Calculated properties

[rev-vdW-DF2] SnPb3O4 (I4mm), -1.2% biaxial strain in the (001) plane: average electron effective mass = 0.33 m0
[r2SCAN] Mg2SeTe3Zn2 (No. 42): average electron effective mass = 0.16 m0
[r2SCAN] ordered W0.75Mo0.25S2 (No. 44), +2% (010) biaxial strain, out-of-plane dimension fixed: average electron effective mass = 0.53 m0
[r2SCAN] ordered HfS1.5Se0.5 (No. 44): average electron effective mass = 0.29 m0
[LDA] ferroelectric LiNbO3, at 6 gigapascals (remark: doubtful): average electron effective mass = 1.06 m0
[PBEsol] ordered Na0.6K0.4F (No. 166): average electron effective mass = 0.55 m0
[PBEsol] ordered Si0.25Ge0.75O2 (No. 5), ε_biax = -2.4% in the (010) plane: average electron effective mass = 0.49 m0
[mBJ] O6Si2Sn (No. 21): average electron effective mass = 0.82 m0
[PBEsol] CO4Si (No. 164) (remark: doubtful): average electron effective mass = 0.46 m0
[PBEsol] K2TeOF4 (Cmcm), at 4.5 GPa: average electron effective mass = 2.08 m0
[PBE] K2NiF6 (Fm-3m): average electron effective mass = 2.85 m0
[PBEsol] AsI5Mg4 (No. 189): average electron effective mass = 0.21 m0